DFT results

r2SCAN+rVV10 predicts that ordered YSb0.8As0.2 in I4/mmm has a reflectivity for light of wavelength 450 nm of 38 %, a reflectivity for light of wavelength 550 nm of 38 %, a reflectivity for light of wavelength 633 nm of 38 % and a reflectivity for light of wavelength 650 nm of 39 %.
r2SCAN predicts that Zr6NiC4 in Cmcm has a reflectivity for light of wavelength 450 nm of 43 %, a reflectivity for light of wavelength 550 nm of 43 %, a reflectivity for light of wavelength 633 nm of 43 % and a reflectivity for light of wavelength 650 nm of 43 %.
r2SCAN gives χ-phase Mo5Re24 a reflectivity for light of wavelength 450 nm of 58 %, a reflectivity for light of wavelength 550 nm of 61 %, a reflectivity for light of wavelength 633 nm of 63 % and a reflectivity for light of wavelength 650 nm of 63 %.
r2SCAN gives YScMo2 in P4mm a reflectivity for light of wavelength 450 nm of 50 %, a reflectivity for light of wavelength 550 nm of 53 %, a reflectivity for light of wavelength 633 nm of 53 % and a reflectivity for light of wavelength 650 nm of 54 %.
r2SCAN gives Hf2CuGa3 in Cm a reflectivity for light of wavelength 450 nm of 49 %, a reflectivity for light of wavelength 550 nm of 47 %, a reflectivity for light of wavelength 633 nm of 48 % and a reflectivity for light of wavelength 650 nm of 48 %.
r2SCAN gives TbNi12B6 in R-3m a reflectivity for light of wavelength 450 nm of 47 %, a reflectivity for light of wavelength 550 nm of 54 %, a reflectivity for light of wavelength 633 nm of 58 % and a reflectivity for light of wavelength 650 nm of 59 %.
r2SCAN predicts that Ti3TaC in C2/m has a reflectivity for light of wavelength 450 nm of 47 %, a reflectivity for light of wavelength 550 nm of 50 %, a reflectivity for light of wavelength 633 nm of 52 % and a reflectivity for light of wavelength 650 nm of 52 %.
r2SCAN gives MgRh2Zn in Fm-3m a reflectivity for light of wavelength 450 nm of 50 %, a reflectivity for light of wavelength 550 nm of 46 %, a reflectivity for light of wavelength 633 nm of 48 % and a reflectivity for light of wavelength 650 nm of 51 %.
r2SCAN gives TiFe in Pm-3m a reflectivity for light of wavelength 450 nm of 61 %, a reflectivity for light of wavelength 550 nm of 59 %, a reflectivity for light of wavelength 633 nm of 59 % and a reflectivity for light of wavelength 650 nm of 59 %.
r2SCAN predicts that AgZn4Ga in C2/c has a reflectivity for light of wavelength 450 nm of 82 %, a reflectivity for light of wavelength 550 nm of 81 %, a reflectivity for light of wavelength 633 nm of 80 % and a reflectivity for light of wavelength 650 nm of 80 %.
r2SCAN gives BaMg4In in Cmcm a reflectivity for light of wavelength 450 nm of 65 %, a reflectivity for light of wavelength 550 nm of 64 %, a reflectivity for light of wavelength 633 nm of 60 % and a reflectivity for light of wavelength 650 nm of 60 %.
r2SCAN predicts that ScGa2Al6 in C2/m has a reflectivity for light of wavelength 450 nm of 79 %, a reflectivity for light of wavelength 550 nm of 77 %, a reflectivity for light of wavelength 633 nm of 76 % and a reflectivity for light of wavelength 650 nm of 76 %.
r2SCAN predicts that HfTaW in Imma has a reflectivity for light of wavelength 450 nm of 62 %, a reflectivity for light of wavelength 550 nm of 57 %, a reflectivity for light of wavelength 633 nm of 54 % and a reflectivity for light of wavelength 650 nm of 53 %.
r2SCAN predicts that VMo2B4 in Immm has a reflectivity for light of wavelength 450 nm of 46 %, a reflectivity for light of wavelength 550 nm of 54 %, a reflectivity for light of wavelength 633 nm of 62 % and a reflectivity for light of wavelength 650 nm of 64 %.
r2SCAN gives Lu2Pd2In in P4/mbm a reflectivity for light of wavelength 450 nm of 50 %, a reflectivity for light of wavelength 550 nm of 52 %, a reflectivity for light of wavelength 633 nm of 57 % and a reflectivity for light of wavelength 650 nm of 59 %.
r2SCAN predicts that HoRh in Pm-3m has a reflectivity for light of wavelength 450 nm of 33 %, a reflectivity for light of wavelength 550 nm of 44 %, a reflectivity for light of wavelength 633 nm of 58 % and a reflectivity for light of wavelength 650 nm of 60 %.